First-principles data

diamond cubic Si (space group Fd-3m), interstitial Sc, charge +2, spin 1/2, about C3v symmetry, nucleus: Si with 4 Si at 2.36 Å, 4.53 Å from the atom with the most spin, mean of 3 alike | HSE06 | ∫(ρ↑ − ρ↓) dV over the atom's Voronoi cell: 0.006 electrons | atomic s spin population ρs (PAW sphere): 0.002 electrons | Np↑ − Np↓ in the atom's PAW sphere: 0.001 electrons